Simulation summary

formula, symmetry, system, method, remark, result
fcc Al, -, uniaxially strained by -3.6% along [111], PBEsol+D3, "doubtful: the k-mesh, or the interpolation on it, may be too coarse", "strain energy E_s 10.50 meV/atom; uniaxial stress (+ tensile, − compressive) -5.743 GPa"
IrRuEuGe2, F222, -, hybrid DFT (HSE06), -, net magnetic moment μ 1.4 Bohr magnetons per atom
Fr2Tl2I3Br, Pm, -, hybrid DFT (HSE06), -, frequency of the lowest Γ-point optical mode (negative values denote imaginary frequencies) 12.27 cm-1
YSeH, P6_3/mmc, -, DFT (r2SCAN), -, cell parameter a 3.844 Å; c-axis lattice parameter 7.841 Å; ρ 5.589 g/cm3; nearest-neighbor distance averaged over all atoms 2.467 Å
ordered Zn0.25Hg0.75Te, P-43m, -, TPSS, -, volume per atom 35 A^3/atom
Rb6OTe2, P-3m1, -, DFT (r2SCAN), -, static k value 9
CoNiO3, R-3, -, DFT (PBEsol), -, volume per atom 9 A^3/atom
Sr2AuP, R3m, -, DFT-LDA, -, calculated E_gap 0.4 eV
PdZrBa2O6, Fm-3m, -, BEEF-vdW, -, frequency of the lowest Γ-point optical mode (negative values denote imaginary frequencies) 101.0 cm-1
Ga2Te5, I4/m, +2.4% uniaxial strain along [001], DFT (PBEsol), without LO-TO splitting, ω_max(Γ) 223 cm-1
Na2HgBi, Cmcm, -, optB86b-vdW, doubtful, average DOS within approximately ±0.2 eV of the Fermi level 0.309 states/eV per atom
Y2GeBr2, R-3m, -, r2SCAN+D3(BJ), without LO-TO splitting, ω_max(Γ) 230 cm-1
AlB2P3, P3m1, +0.75% uniaxial strain along [0001], OFR2, -, volume per atom 14 A^3/atom
wurtzite AlN, P6_3mc, (11-20)-plane biaxial strain: -0.8%, rMS-RPBEl, -, strain energy E_s 1.834 meV/atom; mean in-plane stress σ_∥ (positive = tensile) -3.181 GPa
Hf4CO, P2/m, -, DFT (r2SCAN), -, bulk elastic modulus 172 GPa
Ir7Rh, Fm-3m, -, PET-OMat-S (machine-learned potential), -, polycrystalline P-wave velocity 5.346 km/s; v_t (polycrystal) 3.127 km/s; Debye temperature from elastic wave velocities 423.9 K